When an O atom (neighbours Zn at 1.96 Å (which has 4 O), Zn at 2.00 Å (4 O), Zn at 2.12 Å (4 O), In at 2.24 Å (6 O)) in amorphous indium zinc oxide with an atomic In:Zn ratio of 1:5 (pristine structure from quench run 6, 1 eV line broadening, absolute energy scale set by the measured peak of ZnO) is calculated with r2SCAN with a full core hole (remark: such values missed their lab check; a learned potential made the glass), the O K-edge XANES onset energy at σ = 0.25 Mb is 531.43 eV, the O K-edge XAS intensity-weighted average energy (IWAE, 528–548 eV) is 538.38 eV, the oxygen K-edge absorption peak energy (1st of 2 peaks) is 533.4 eV and the O K-edge photoabsorption peak location (no. 2 of 2) is 538.9 eV. When an O atom (neighbours In at 2.07 Å (which has 5 O), In at 2.10 Å (4 O), In at 2.13 Å (5 O)) in amorphous 3:2:1 indium-gallium-zinc oxide (pristine structure from quench run 2, 1 eV line broadening, absolute energy scale set by the measured peak of ZnO) is calculated with r2SCAN with half a core hole (remark: such values missed their lab check; a learned potential made the glass), the O K-edge XANES onset energy at σ = 0.25 Mb is 531.44 eV, the O K-edge XAS intensity-weighted average energy (IWAE, 528–548 eV) is 538.29 eV, the oxygen K-edge absorption peak energy (1st of 2 peaks) is 533.0 eV and the O K-edge photoabsorption peak location (no. 2 of 2) is 537.4 eV. When the O atom (of those within 4 Å) whose 1s level changes most at an O vacancy (charge +2) in amorphous 3:1:2 indium-gallium-zinc oxide is calculated with r2SCAN with a full core hole (remark: such values missed their lab check; a learned potential made the glass; some sites aren't minima in HSE06; some sites include a lasting rearrangement of the glass), the 29-site average of the O K-shell photoabsorption threshold E_th (0.25 Mb crossing, 1 eV smearing, calibrated to the experimental ZnO peak position) is 531.71 eV, the O K-edge onset (σ = 0.25 Mb, 1 eV broadening, calibrated to expt. ZnO peak, min. of 29 sites) is 530.54 eV, the maximum O K-edge absorption onset over 29 sites (cross-section threshold 0.25 Mb, 1 eV broadening, calibrated to the measured ZnO peak) is 532.68 eV, the spread (1 s.d.) of the X-ray absorption onset at the oxygen K edge among 29 sites is 0.52 eV, the onset energy E_onset of the O K absorption edge at 0.25 Mb (average of the 6 sites with a first coordination shell of 2 In, 1 Ga and 1 Zn, 1 eV broadening, calibrated against the measured ZnO peak) is 531.95 eV and the O K-edge absorption onset averaged over the 5 sites bonded to 2 In and 2 Zn (0.25 Mb threshold, 1 eV broadening, calibrated to the measured ZnO peak) is 531.45 eV. When an O atom (neighbours Zn at 2.03 Å (which has 4 O), In at 2.10 Å (5 O), Zn at 2.17 Å (5 O), In at 2.17 Å (6 O); 3.36 Å from the defect) at an O vacancy (charge 0; the missing O was bonded to 2 In and 2 Zn; nearest metals Zn at 1.4 Å, In at 1.8 Å, Zn at 1.9 Å, In at 2.5 Å and In at 3.5 Å) in amorphous 2:1:3 indium-gallium-zinc oxide (broadening of 1 eV, energy axis shifted so the ZnO peak matches experiment) is calculated with LAK with a full core hole on r2SCAN geometries (remark: such values missed their lab check; a learned potential made the glass), the O K-edge XANES onset energy at σ = 0.25 Mb is 531.47 eV, the O K-edge XAS intensity-weighted average energy (IWAE, 528–548 eV) is 538.41 eV, the oxygen K-edge absorption peak energy (1st of 2 peaks) is 533.3 eV and the O K-edge photoabsorption peak location (no. 2 of 2) is 539.4 eV.